DFT results

Q: What does r²SCAN give for B_Si in zircon-type HfSiO4 (q = -1, D2d)?
A: The average B–O bond length over 4 bonds to the defect B is 1.510 Å and the net spin magnetic moment is 0 Bohr magnetons.